First-principles data

* ScN(100)/PtS₂(0001): r2SCAN+rVV10 W_sep 0.697 J/m², smallest cross-interface atomic separation 2.80 Å, interface dipole potential step ΔV -1.21 eV
* Sn(110)/SrO(100): r2SCAN+rVV10 (remark: this method failed a lab check: work of separation) W_sep 0.597 J/m²
* TbN(100)/AgAlTe₂(110): r2SCAN+rVV10 with HSE06 band edges (remark: 4f levels left out) valence band offset ΔE_v (positive if lower in AgAlTe₂) -0.0813 eV, conduction band offset ΔE_c (positive if lower in AgAlTe₂) -1.31 eV
* Al(111)/SrSb₂O₆(10-11): r2SCAN+rVV10 smallest cross-interface atomic separation 1.79 Å, interface dipole potential step ΔV -0.227 eV
* CdTe(110)/ScAuSn(110): r2SCAN+rVV10 W_sep 1.52 J/m², smallest cross-interface atomic separation 2.75 Å, interface dipole potential step ΔV -0.209 eV
* Fm-3m BaTe(100) on R3m GeTe(11-20): r2SCAN+rVV10 with HSE06 band edges valence band offset ΔE_v (positive if lower in GeTe) -0.809 eV, conduction band offset ΔE_c (positive if lower in GeTe) 0.530 eV
* TiC(100)/SnO₂(100) contact: r2SCAN+rVV10 with HSE06 band edges (remark: this method failed a lab check: a barrier's change between two metals on one substrate) n-SBH -0.0381 eV, p-SBH 2.89 eV
* F-43m BN(111)A on R-3m B(10-11), fit 4: r2SCAN+rVV10 W_sep 4.46 J/m², smallest cross-interface atomic separation 1.41 Å, interface dipole potential step ΔV 2.26 eV
* fluorite-type SrF₂(111) covered by Sc(0001): r2SCAN+rVV10 with HSE06 band edges n-SBH 1.29 eV
* Y3Si5 on SiGe(110): r2SCAN interfacial energy per unit area (γ_int) 0.521 J/m²
* P63/mmc Hf3Al3C5(0001) on F-43m BeTe(110): r2SCAN+rVV10 smallest cross-interface atomic separation 2.36 Å, interface dipole potential step ΔV -1.27 eV
* CuLi₇Te₂O₁₀ in P-1: an optimally tuned hybrid with spin-orbit coupling calculated energy band gap 3.33 eV